Computed values

When the recoil ejection of Cl from the surface of initially bare Ge(100), with buckled dimers (p(2×2)), then modified (added Cl: 3.1 per nm²) (kick along the outward normal to the Cl atom, which has 1 Cl-Ge bond to the surface and is outermost, 1.28 nm² cell at 0 K) is calculated with r2SCAN molecular dynamics (remark: not checked against measurements), the estimated outward kinetic energy of the ejected Cl atom after a recoil of 4.041 eV is 0.12 eV and the estimated outward kinetic energy of the ejected Cl atom after a recoil of 5.304 eV is 1.51 eV.
When an unsupported (0001) nanosheet of 10 cation layers taken from the wurtzite polymorph of GaN (P6_3mc) ((2×2) surface cell, 1 N³⁻ per 35 Å² transferred from the negative to the positive polar face) is calculated with LDA on r2SCAN+rVV10 geometries (remark: not checked against measurements; unsure, as the film's gap is nearly or fully closed in r2SCAN+rVV10), the surface formation energy (mean of both faces) is 2.84 J/m2, the total energy with respect to the bulk wurtzite structure (space group P63mc) is 311.5 meV per cation, the energy change ΔE on adding charges to the faces of the bare film, per pair (negative if exothermic) is -1.919 eV and the E_vac(P+ face) − E_vac(P− face) is -1.20 eV.
When the reaction ZrCl4 → ZrCl3* + Cl* (dissociative adsorption) on bare siloxane-terminated α-quartz SiO2(0001) (slab area 1.44 nm² per cell) is calculated with r2SCAN+rVV10, the saddle-point distance R(Zr···O) of the bond formed in the reaction is 2.03 Å, the saddle-point distance R(Cl···Si) of the bond formed in the reaction is 2.09 Å, the TS bond length of the scissile Zr-Cl bond is 3.46 Å and the TS bond length of the scissile O-Si bond is 2.85 Å.
We ran r2SCAN on the vacancy-Ge pair (v_N–Ge_Al) in AlN (spin-polarized, total moment 1 μB at charge state +1 and 0 μB at charge state 0) (remark: such values missed their lab check) and found that its Franck–Condon shift dFC in charge state +1, from the geometry of charge state 0 is 0.78 eV, its SHR in charge state +1, from the geometry of charge state 0 is 16, its effective vibrational energy ħΩ of the charge +1 state along the +1/0 configuration coordinate is 41 meV, its Franck–Condon shift dFC in charge state 0, from the geometry of charge state +1 is 0.81 eV, its SHR in charge state 0, from the geometry of charge state +1 is 15 and its effective vibrational energy ħΩ of the charge 0 state along the +1/0 configuration coordinate is 44 meV.
When the aqueous reaction SiF3(SiF3) + H2O2 → SiF3(OSiF3) + H2O (undissociated molecules at 1 mol/L in pure water, no explicit solvent) is calculated with DLPNO-CCSD(T)/CBS//B3LYP-D4 plus ωB97M-V/SMD solvation (remark: checked against only a few measurements), the ΔG at 25 °C is -600.0 kJ/mol.
We ran RPBE on SiC in P63mc (6H polytype, in tension along [10-10], other stresses relaxed) (remark: the same calculation in r2SCAN missed its lab check) and found that its tensile σ_ideal (first true-stress peak) is 46.9 GPa.
When a substrate-free layer, 1.12 nm thick, parallel to the (110) plane of W in Im-3m, cubic (5 atomic layers thick, top surface covered by an ordered oxygen overlayer at 7 atoms nm⁻², T = 300 K, current ∥ [1-1-1]) is calculated with RPBE on rescaled r2SCAN geometries (remark: not checked against measurements), the width-normalised Sharvin conductance GSh/W is 12.0 G₀/nm, the area-normalized ballistic conductance is 0.825 ×10¹⁵ S/m², the conductance per unit cross section relative to bulk in the ballistic limit is 0.957, the conductivity relative to bulk at the same constant relaxation time is 0.617 and the ballistic conductance normalized to the clean-film value in the same crystallographic direction is 0.716.
We ran r2SCAN on ZnO in P63mc (wurtzite structure, under a constant hydrostatic pressure of 4 GPa, in shear on (0001) along [1-100], other stresses relaxed, stress and strain counted from the hydrostatic state) and found that its enthalpy change on shearing to 1.4% strain at constant pressure is 0.3 meV atom⁻¹, its enthalpy change on shearing to 3.5% strain at constant pressure is 1.6 meV atom⁻¹, its enthalpy change on shearing to 7% strain at constant pressure is 6.2 meV atom⁻¹, its enthalpy change on shearing to 10.5% strain at constant pressure is 13.7 meV atom⁻¹, its enthalpy change on shearing to 14% strain at constant pressure is 24.0 meV atom⁻¹ and its enthalpy change on shearing to 17.5% strain at constant pressure is 36.8 meV atom⁻¹.
When CH2CO(ads) → CHCO(ads) + H(ads) on the Cu(111) surface is calculated with rev-vdW-DF2 (remark: this method missed its lab check), the Ea from the adsorbed reactant is 0.94 eV and the transition-state energy referenced to the vapor-phase reactant is 0.55 eV.
When an interface-adjacent H interstitial in the HfO2/GaN(0001) heterostructure (a-HfO2 on Ga-face GaN(0001), interface 1, 3.9 Å into the a-HfO2, 1 O neighbours for q = +1, 3 Hf for q = -1) is calculated with HISS (remark: one site in one model; shallow levels aren't counted; includes a wider rearrangement of the stack), the stable charge from the valence band maximum to the conduction band minimum of GaN is 1 e.
When the reaction Hf(CH3O)(MeCp)2(NH)* → Hf(CH3O)(MeCp)2N* + H* on Hf/N-terminated HfN(100) is calculated with harmonic transition-state theory on r2SCAN+rVV10//rev-vdW-DF2 (remark: the same calculation in rev-vdW-DF2 missed its lab check on barriers), the log10 of the forward rate constant in s⁻¹ at 200 °C is -2.7, the log10 of the forward rate constant in s⁻¹ at 300 °C is -0.1, the log10 of the forward rate constant in s⁻¹ at 400 °C is 1.8 and the log10 of the site-normalized backward rate constant in s⁻¹ at unit coverages, 300 °C is -3.3.
When a polar o-phase (Pca21) HfO2 (011) film with 8 layers of metal ions and vacuum on both sides (polar c axis, 3 O replaced with F (2 F per O) on each face of a 37 Å² surface cell) is calculated with one-shot HSE06 on r2SCAN+rVV10 orbitals and geometries (remark: not checked against measurements; the k-mesh can miss a band edge), the electron affinity from the bulk CBM at the positive polar surface is 3.50 eV.
We ran r2SCAN on the Ni-for-Al substitution at the coincidence-type interphase boundary between (111)-oriented Al3Sc and (0001)-oriented Ti (replacing aluminum 1.2 Å away from the interface, one solute atom every 0.87 nm², titanium strained -1.6% and -1.6% to fit a 1:4 ratio of surface cells at 0° rotation) (remark: not checked against measurements; an idealized interface, with no sites tried inside the Ti) and found that its energy change on moving the solute from a substitutional site in bulk Al3Sc to the segregation site is 0.54 eV.
When N on O's site near the interface of amorphous HfO2 on amorphous SiO2 (1.3 Å into the amorphous HfO2 from interface 1, at a site bonded to 3 Hf, Fermi level at the VBM of amorphous HfO2, against N2 molecules and O2 molecules) is calculated with HSE06 (remark: one site in one model; not checked against measurements), the defect formation energy in charge state 0 is 5.36 eV and the defect formation energy in charge state -1 is 7.31 eV.
When the gas-phase silylation reaction SiH2I2 + Si2Cl6 → SiHI2SiCl3 + SiHCl3 is calculated with ωB97M-V//ωB97X-D3(BJ) (remark: not checked against measurements), the ΔH_rxn at 298 K is -9.7 kJ/mol, the Gibbs free energy of reaction at 100 °C and 1 bar is -12.3 kJ/mol, the Gibbs free energy of reaction at 200 °C and 1 bar is -12.9 kJ/mol, the Gibbs free energy of reaction at 300 °C and 1 bar is -13.4 kJ/mol and the Gibbs free energy of reaction at 400 °C and 1 bar is -14.0 kJ/mol.
We ran rev-vdW-DF2 on the reaction ZrCp2Cl2* → ZrCpCl2* + (Cp)* on Si-terminated ZrSi2(021) (axes c < a < b) (remark: this method puts whole depositions too far uphill) and found that its reaction energy for separately adsorbed reactants and products is -0.93 eV.
When an O atom (bonded to 3 Ga; 3.08 Å from the defect) at an O vacancy with two H 3.5 and 4.1 Å away (charge 0; as two H on metals; the missing O was bonded to 1 In and 2 Ga; the metals nearest to the vacant site are Ga at 2.0 Å, In at 2.0 Å, Ga at 2.3 Å, In at 3.0 Å and In at 3.5 Å) in a-In-Ga-O (cation ratio In:Ga = 1:2) is calculated with r2SCAN (remark: such values missed their lab check; a learned potential made the glass), the nuclear quadrupole coupling constant C_Q of ¹⁷O is 5.28 MHz and the ηQ is 0.42.
We ran r2SCAN on amorphous Ru50Zr50 with one Ru atom replaced by Nb (averaged over the different sites) (remark: a learned potential made the glass) and found that its Bader charge on the Nb atom is 0.21 e, its Bader volume of Nb is 18.6 Å3, its magnetic moment of Nb is 0 μB and its NN distance around Nb is 2.46 Å.
We ran binary-encounter-Bethe (BEB) theory on G0W0 levels//ωB97X-D3(BJ) on gaseous Ru(Me-amd)2(CO)2 (name: dicarbonylbis(N,N'-dimethylacetamidinato)ruthenium) (remark: not checked against measurements) and found that its total ionization cross section at an incident electron energy of 50 eV is 42.8 Å², its total ionization cross section at an incident electron energy of 70 eV is 45.5 Å², its total ionization cross section at an incident electron energy of 100 eV is 44.6 Å², its total ionization cross section at an incident electron energy of 200 eV is 35.9 Å², its total ionization cross section at an incident electron energy of 500 eV is 21.3 Å² and its total ionization cross section at an incident electron energy of 1000 eV is 13.0 Å².
When an O atom (bonded to 1 In and 2 Ga; 2.37 Å from the defect) at an O vacancy holding one H (charge +1; as H on metal; the missing O was bonded to 3 Ga; nearest metals Ga at 1.5 Å, Ga at 1.9 Å, Ga at 3.4 Å, Ga at 3.6 Å and Ga at 3.6 Å) in a-In-Ga-O (cation ratio In:Ga = 1:5) is calculated with r2SCAN (remark: such values missed their lab check; a learned potential made the glass; includes a lasting rearrangement of the glass), the nuclear quadrupole coupling constant C_Q of ¹⁷O is 4.26 MHz and the ηQ is 0.70.
When an O atom (neighbours Ga at 1.87 Å (which has 4 O), Zn at 1.89 Å (3 O), Zn at 1.99 Å (4 O), Zn at 2.37 Å (4 O); 2.66 Å from the defect) at an O vacancy (charge +2; the missing O was bonded to 1 Ga and 2 Zn; nearest metals Zn at 2.2 Å, Zn at 2.3 Å, Ga at 2.7 Å, Ga at 3.1 Å and Zn at 3.3 Å) in amorphous Ga-Zn oxide (Ga:Zn = 1:5) (1 eV broadening, energy scale calibrated to ZnO's measured peak) is calculated with r2SCAN with a full core hole (remark: such values missed their lab check; a learned potential made the glass; includes a lasting rearrangement of the glass), the O K-edge absorption onset at a cross section of 0.25 Mb is 532.20 eV, the centroid energy of the O K-edge absorption spectrum between 528 and 548 eV is 538.85 eV, the 1st peak energy in O K-XANES (of 2 peaks) is 534.6 eV and the E_peak (O K-edge XAS, 2nd of 2 peaks) is 542.4 eV.
When a C atom (in CH4AlO; bonded to 3 H and Al) of the adsorbed product of the step O-AlMe2* + H2O → O-AlMe(OH)* + CH4 (earlier: AlMe3 monomer binds at O-H and loses Me as CH4) on hydroxylated hexagonal La2O3(0001) (10.0 OH/nm²) (areal coverage of 0.83 per square nanometer) is calculated with r2SCAN ΔSCF on r2SCAN+rVV10 geometries (remark: its lab check passed, but had no case like this; one of several forms of this termination; the surface is metastable, as it has a lower form; the product may have lower forms; a little less sure, as it converged slowly), the C 1s core-level binding energy (CLBE, from the surface's pre-adsorption vacuum level, aligned to one measured peak) is 287.78 eV.
When a Cl atom (bonded to Ta, and to Zr of the surface; one of 2 alike) of intact adsorbed TaCl5 on bare monoclinic ZrO2(-111) (coverage 0.75 per nm²) is calculated with r2SCAN on r2SCAN+rVV10 geometries, the Bader charge on Cl in the ground state is -0.62 e, the Cl Bader charge (core-hole state, incl. hole charge) is 0.03 e, the screening electrons gained by the adsorbate with the core hole (Bader count, which overstates charge transfer) is 0.18 and the spread of initial-state Cl 2p3/2 binding-energy shifts over like sites (maximum minus minimum) is 0.21 eV.
When Co-for-Ni substitution at the coincidence-site-lattice interface of NiAl(110) with O-terminated α-quartz SiO2(0001) (solute replacing the most open Ni atom, one per 1.74 nm², 15:8 surface-cell coincidence, 30° rotation, strain on SiO2 2.9% and 0.8%) is calculated with r2SCAN (remark: not checked against measurements; an idealized interface, with no sites tried inside the SiO2; the partner has distorted), the energy change on moving the solute from a substitutional site in bulk NiAl to the segregation site is 0.22 eV.